First-principles data

Formula  Case  Functional  Remark  Result
germanium dangling bond with two Ge neighbors and one O neighbor, near the interface between Ge(001) and GeO2  0.9 Å into the Ge from interface 1, total charge 0, reaction: Ge-H + H2O → Ge-OH + H2  RPBE  one path at one site in one model; an end point may not be fully relaxed; the path dips below its start; not checked against measurements  initial-state energy E_IS referenced to the isolated neutral passivated dangling bond and H2O(g) 1.05 eV
Si dangling bond back-bonded to three O atoms near the interface of SiO2 on the polar (0001) and (000-1) faces of 4H-SiC  4.6 Å into the amorphous SiO2 from interface 1, the Si face, (0001), of 4H-SiC against SiO2, total charge 0, reaction: Si-Cl + H2O → Si-OH + HCl  hybrid DFT (HSE06)  one path at one site in one model; the bonds that change differ from those named; an end point may not be fully relaxed; not checked against measurements  initial-state energy E_IS referenced to the isolated neutral passivated dangling bond and H2O(g) -0.03 eV; relative energy of the transition structure (zero: neutral passivated defect alone + gaseous H2O) 1.29 eV
a Si dangling bond (backed by three Si) near the interface of SiO2 on Si0.75Ge0.25(001) strained to Si  0.8 Å into the Si0.75Ge0.25 from interface 2, total charge 0, reaction: Si-F + H2O → Si-OH + HF  RPBE  one path at one site in one model; may include a change elsewhere in the stack; not checked against measurements  initial-state energy E_IS referenced to the isolated neutral passivated dangling bond and H2O(g) 1.12 eV; relative energy of the transition structure (zero: neutral passivated defect alone + gaseous H2O) 1.78 eV; ΔE of the final state (reference: passivated site alone at q = 0 and free H2O) 1.46 eV
N_2O≡Si dangling bond near the Si(001)/Si2N2O interface  3.4 Å into the amorphous Si2N2O from interface 2, total charge 0, reaction: Si-F + H2O → Si-OH + HF  RPBE  one path at one site in one model; not checked against measurements  initial-state energy E_IS referenced to the isolated neutral passivated dangling bond and H2O(g) 1.09 eV
a Si dangling bond (backed by one Ge, one O and one Si) near the interface of HfO2/SiO2 on Si0.75Ge0.25(001) strained to Si  0.6 Å into the Si0.75Ge0.25 from interface 1, the upper (001) face of Si0.75Ge0.25 against SiO2, total charge 0, reaction: Si-F + H2O → Si-OH + HF  r2SCAN+rVV10  one path at one site in one model; not checked against measurements  initial-state energy E_IS referenced to the isolated neutral passivated dangling bond and H2O(g) -1.85 eV; ΔE of the final state (reference: passivated site alone at q = 0 and free H2O) 0.01 eV
silicon dangling bond with two O back-bonds and one Si back-bond near the SiO2/Si(001) interface (model no. 2)  0.9 Å into the amorphous SiO2 from interface 1, total charge 0, reaction: Si-H + H2O → Si-OH + H2  hybrid DFT (HSE06)  one path at one site in one model; not checked against measurements  initial-state energy E_IS referenced to the isolated neutral passivated dangling bond and H2O(g) -0.11 eV; relative energy of the transition structure (zero: neutral passivated defect alone + gaseous H2O) 1.46 eV